Compound & Space group & Theory & Remark & Formation energy per atom [eV/atom] \\
\hline
Ti$_{3}$O & #63 & GGA-PBEsol & - & -1.24 \\
Mg2Pt6B & Fm-3m & PET-MAD-S 1.6 (machine-learned potential) & - & -0.70 \\
Zn$_{3}$CdSb$_{4}$P$_{4}$ & #1 & SG4 & - & 0.02 \\
ZnLaSn & P4/nmm & rSCAN & doubtful: it includes the strain energy of another functional's geometry & -0.64 \\